- AlPS4 (space group I-4), -1% biaxial strain in the (001) plane: r²SCAN out-of-plane strain ε_⊥ for the (001) orientation 1.087 %
- CaGa2Se4 (space group #66): GGA-PBEsol static relative permittivity 13.1
- BeHgCdTe3 (space group #44): r²SCAN formation energy from the elements -0.35 eV atom⁻¹
- LaNiGa5 (space group #123): GGA-PBEsol minimum optical phonon frequency ω_min at the Γ point (imaginary modes negative) 50.28 cm^-1
- Sc2S3 (space group #148): r²SCAN+D3(BJ) average volume per atom 21.4 A^3/atom
- CdO (space group #156): PET-OMat-S (machine-learned potential) minimum optical phonon frequency ω_min at the Γ point (imaginary modes negative) 32.35 cm^-1
- In2ScAl2N5 (space group R3m): GGA-PBEsol conduction-band effective mass 0.20 m_0
- CaMgGe (space group #216): GGA-PBEsol elastic stiffness constant C44 25.48 GPa, isotropic Poisson ratio (VRH) 0.218, speed of sound (longitudinal, polycrystalline) 5.318 km/s, polycrystalline shear wave velocity 3.195 km/s, Debye temperature Θ_D from the average sound velocity 358.9 K
- ZrMoZn4 (space group #216), (111)-plane biaxial strain: +0.5%: rMS-RPBEl electronic density of states near the Fermi level (within about 0.2 eV) 0.456 states/eV per atom, energy difference ΔE with respect to the unstrained lattice 0.200 meV/atom, ⟨σ_∥⟩ (tension positive) 1.303 GPa
- RuCoNiAl3 (space group P4mm), -1% biaxial strain in the (001) plane: GGA-PBEsol ρ_ab (phonon-limited, 300 K) 9.049 μΩ·cm, phonon-induced electrical resistivity in the c direction at 300 K 10.54 μΩ·cm, electron-phonon coupling parameter 0.139, electronic mean free path ℓ at 300 K 21.67 nm
- Ir2Cu5 (space group #12): GGA-PBEsol Debye temperature Θ_D from the average sound velocity 320.4 K
- YCr2Ga2C (space group #123): HSE minimum optical phonon frequency ω_min at the Γ point (imaginary modes negative) 134.7 cm^-1
- Hf2TiSe6 (space group #148): rVV10 formation energy from the elements -1.20 eV atom⁻¹
- In2GaAl3P6 (space group #21): PET-MAD-S 1.6 (machine-learned potential) B_0 74 GPa
- Mg2PbSnTe4 (space group #25): DD-r²SCANH calculated bandgap 0.82 eV
- Ba5Se4Te (space group I4/m): HSE B_0 36 GPa